Calculated properties

hydrogen-free a-SiOC containing 9 at.% carbon (Si42C10O64 cell), one He atom, min.-energy site, 1 cell, d(center–nearest atom) = 3.01 Å in pristine glass, min. contact d(He···O) = 3.01 Å by rev-vdW-DF2 on r2SCAN+rVV10 geometries (remark: not checked against measurements; the glass is a bond-switching model) => E(host + dissolved gas) − E(host) − E(free gas) -0.06 eV
Nb4N3 (space group I4/mmm, no. 139), Ru_Nb defect, most favorable crystallographically distinct site, rich conditions limited only by the pure elements or spontaneous vacancies, no other intermetallics or compounds included by DFT (r2SCAN) (remark: not checked against measurements) => solution energy of Ru under Nb-rich conditions, relative to bulk Ru 2.26 eV, solution energy of Ru under N-rich conditions, relative to bulk Ru 0.63 eV
RuAl (space group Pm-3m, no. 221), O_i defect, ground-state configuration, O adjacent to 2 Al and 4 Ru, O2 gas as the O reservoir by r2SCAN+rVV10 on rescaled r2SCAN geometries (remark: not checked against measurements) => E_sol (no ZPE) -1.09 eV, solution energy including r2SCAN zero-point energy -1.05 eV
organosilicate glass (SiCOH) with two methyl groups to three Si (modelled as Si27C18O45H54), one HF molecule, at one cell's lowest site, centred 2.59 Å from the nearest atom of the undisturbed glass, closest contact H to O 1.72 Å by rev-vdW-DF2 on r2SCAN+rVV10 geometries (remark: not checked against measurements; the glass is a bond-switching model) => E(host + dissolved gas) − E(host) − E(free gas) -0.54 eV
phosphorus-doped oxide (PSG) with 1 P per 8 Si (Si32P4O74 cell), one H2O molecule, min.-energy site, 1 cell, d(center–nearest atom) = 2.42 Å in pristine glass, min. contact d(H···O) = 1.67 Å by r2SCAN+rVV10 (remark: not checked against measurements; the glass is a bond-switching model) => E(host + dissolved gas) − E(host) − E(free gas) -0.62 eV, ΔZPE of dissolution 0.10 eV
TaSi2 (space group P6222), Mo on Si's site, rich limits set by the pure elements or spontaneous vacancies, ignoring other compounds by DFT (r2SCAN) (remark: not checked against measurements) => solution energy of Mo under Ta-rich conditions, relative to bulk Mo 1.66 eV, solution energy of Mo under Si-rich conditions, relative to bulk Mo 2.35 eV
amorphous SiO2 with one added Co atom, charge state q = +1, electron chemical potential at midgap, average over the cells' most stable sites by DD-PBE0 on r2SCAN geometries (remark: not checked against measurements; a learned potential made the glass) => dissolution energy with respect to a free Co atom -1.84 eV
amorphous As2Se3 with one added Au atom, charge state q = +3, electron chemical potential at midgap, average over the cells' most stable sites by DD-PBE0 on r2SCAN geometries (remark: not checked against measurements; a learned potential made the glass; the guest binds to a flaw of the glass in some cells) => dissolution energy with respect to a free Au atom -1.04 eV